Computed values

DD-RSH-CAM gives a La substitutional on Ge in zinc-blende GeSi (F-43m) a d<sub>NN</sub>(La–Si) at q = +1 of 2.79 Å, a La dopant offset from the lattice site at q = +1 of 1.25 Å, a d<sub>NN</sub>(La–Si) at q = 0 of 2.80 Å, a La dopant offset from the lattice site at q = 0 of 1.23 Å, a d<sub>NN</sub>(La–Si) at q = -1 of 2.79 Å and a La dopant offset from the lattice site at q = -1 of 1.20 Å.